DFT results

Calculations on a Zn atom (bonded to 4 O; to 5 O without the defect; 2.53 Å from the defect) at an O vacancy (charge +2; the missing O was bonded to 1 In, 1 Ga and 2 Zn; nearest metals Ga at 1.9 Å, In at 2.1 Å, Zn at 2.5 Å, Zn at 2.5 Å and In at 3.7 Å) in a-InGaZnO4 model prepared by cooling at 3 K/ps with LAK on r²SCAN geometries (remark: such values missed their lab check; a learned potential made the glass) yield a quadrupole coupling C_Q of ⁶⁷Zn of 16.5 MHz. Calculations on a Zn atom (bonded to 4 O; 3.02 Å from the defect) at interstitial H (charge -1; as a hydroxyl; nearest metals Ga at 2.4 Å, Ga at 2.5 Å, In at 2.6 Å, Zn at 3.0 Å and In at 3.1 Å) in a-InGaZnO (In:Ga:Zn = 5:1:3) with LAK on r²SCAN geometries (remark: such values missed their lab check; a learned potential made the glass; it may ionize in a larger cell; metals trap two of the electrons, and in HSE06 such forms are almost never as stable as charge +1; includes a lasting rearrangement of the glass) yield a quadrupole coupling C_Q of ⁶⁷Zn of 34.5 MHz. Calculations on a Zn atom (bonded to 5 O; 3.48 Å from the defect) at an O vacancy (charge +2; the missing O was bonded to 2 In and 2 Zn; nearest metals In at 1.8 Å, Zn at 2.2 Å, Zn at 2.5 Å, In at 2.9 Å and Zn at 3.2 Å) in amorphous In-Zn oxide (In:Zn = 1:5) with HSE06 on r²SCAN geometries (remark: such values missed their lab check; a learned potential made the glass) yield a quadrupole coupling C_Q of ⁶⁷Zn of -22.4 MHz. With LAK on r²SCAN geometries, we obtain for a Zn atom (bonded to 4 O; 3.87 Å from the defect) at interstitial H (charge -1; as H on metal; nearest metals Zn at 1.7 Å, In at 2.0 Å, Ga at 2.5 Å, Zn at 3.0 Å and In at 3.1 Å) in amorphous In-Ga-Zn oxide (In:Ga:Zn = 4:2:3) (remark: such values missed their lab check; a learned potential made the glass; usually not the lowest form at this charge; includes a lasting rearrangement of the glass) a quadrupole coupling C_Q of ⁶⁷Zn of 22.4 MHz. With LAK on r²SCAN geometries, we obtain for a Zn atom (bonded to 4 O; 3.71 Å from the defect) at an O vacancy holding one H (charge +1; as H on metal; the missing O was bonded to 4 Zn; nearest metals Zn at 2.1 Å, Zn at 2.3 Å, Zn at 2.4 Å, Zn at 2.6 Å and Zn at 3.3 Å) in a-InGaZnO (In:Ga:Zn = 1:1:4) (remark: such values missed their lab check; a learned potential made the glass; includes a lasting rearrangement of the glass) a quadrupole coupling C_Q of ⁶⁷Zn of 16.7 MHz. Calculations on a Zn atom (with a share of the trapped electrons; neighbours O at 2.02, 2.03 and 2.22 Å; nearest metal Zn at 2.36 Å; 3.41 Å from the defect) at interstitial H (charge -1; as a hydroxyl; nearest metals Zn at 2.5 Å, Zn at 2.5 Å, Zn at 2.6 Å, Zn at 2.8 Å and Zn at 3.0 Å) in amorphous In-Ga-Zn oxide (In:Ga:Zn = 1:3:6) with HSE06 on r²SCAN geometries (remark: such values missed their lab check; a learned potential made the glass; it may ionize in a larger cell; metals trap two of the electrons, and in HSE06 such forms are almost never as stable as charge +1) yield a quadrupole coupling C_Q of ⁶⁷Zn of -26.2 MHz and a field-gradient asymmetry η of 0.67. Calculations on a Zn atom (bonded to 4 O; 2.99 Å from the defect) at interstitial H (charge -1; as a hydroxyl; nearest metals Zn at 2.3 Å, Zn at 2.5 Å, Zn at 2.6 Å, In at 2.7 Å and Zn at 3.0 Å) in amorphous In-Zn-O with In:Zn = 1:3 with r2SCAN meta-GGA (remark: such values missed their lab check; a learned potential made the glass; it may ionize in a larger cell; metals trap two of the electrons, and in HSE06 such forms are almost never as stable as charge +1) yield a quadrupole coupling C_Q of ⁶⁷Zn of 11.1 MHz and a field-gradient asymmetry η of 0.14. Calculations on a Zn atom (bonded to 4 O; 2.62 Å from the defect) (the higher in coupling of 2 such) at interstitial H (charge +1; as a hydroxyl; nearest metals Zn at 2.5 Å, Zn at 2.6 Å, Zn at 2.6 Å, Zn at 2.7 Å and Zn at 2.7 Å) in amorphous In-Zn oxide (In:Zn = 1:1) with r2SCAN meta-GGA (remark: such values missed their lab check; a learned potential made the glass; the structure isn't a minimum in HSE06; includes a lasting rearrangement of the glass) yield a quadrupole coupling C_Q of ⁶⁷Zn of 23.5 MHz and a field-gradient asymmetry η of 0.38. With LAK on r²SCAN geometries, we obtain for a Zn atom (bonded to 4 O; 3.31 Å from the defect) at interstitial H (charge -1; as a hydroxyl; nearest metals Zn at 2.5 Å, Zn at 2.5 Å, Zn at 2.6 Å, Ga at 2.7 Å and In at 2.8 Å) in a-InGaZnO (In:Ga:Zn = 1:1:2) (remark: such values missed their lab check; a learned potential made the glass; metals trap two of the electrons, and in HSE06 such forms are almost never as stable as charge +1; includes a lasting rearrangement of the glass) a quadrupole coupling C_Q of ⁶⁷Zn of 22.5 MHz. Calculations on a Zn atom (bonded to 5 O; 2.87 Å from the defect) at interstitial H (charge +1; as a hydroxyl; nearest metals Zn at 2.4 Å, Zn at 2.4 Å, In at 2.6 Å, Zn at 2.8 Å and Zn at 2.9 Å) in a-InGaZnO (In:Ga:Zn = 3:1:1) with LAK on r²SCAN geometries (remark: such values missed their lab check; a learned potential made the glass; the sign means little, as η is near 1) yield a quadrupole coupling C_Q of ⁶⁷Zn of -26.1 MHz. With LAK on r²SCAN geometries, we obtain for a Zn atom (neighbours O at 1.89, 1.95 and 2.01 Å; H at 1.64 Å; nearest metal Zn at 3.06 Å; 1.64 Å from the defect) at interstitial H (charge -1; as H on metal; nearest metals Zn at 1.6 Å, Zn at 1.8 Å, Zn at 1.9 Å, Zn at 3.3 Å and Zn at 3.4 Å) in amorphous Ga-Zn-O with Ga:Zn = 1:5 (remark: such values missed their lab check; a learned potential made the glass; usually not the lowest form at this charge) a quadrupole coupling C_Q of ⁶⁷Zn of 16.1 MHz and a field-gradient asymmetry η of 0.79. With HSE06 on r²SCAN geometries, we obtain for a Zn atom (bonded to 4 O at 1.89 to 2.11 Å) in amorphous In-Zn oxide (In:Zn = 1:2) (defect-free, quenched sample 2) (remark: such values missed their lab check; a learned potential made the glass) a quadrupole coupling C_Q of ⁶⁷Zn of 28.8 MHz. With HSE06 on r²SCAN geometries, we obtain for a Zn atom (bonded to 4 O; 2.70 Å from the defect) at an O vacancy holding two H (charge +2; as one H on metal and a hydroxyl; the missing O was bonded to 2 Ga and 1 Zn; nearest metals Ga at 1.8 Å, Ga at 1.9 Å, Zn at 2.3 Å, Zn at 2.7 Å and Zn at 3.6 Å) in amorphous Ga-Zn-O with Ga:Zn = 1:2 (remark: such values missed their lab check; a learned potential made the glass) a quadrupole coupling C_Q of ⁶⁷Zn of 22.6 MHz.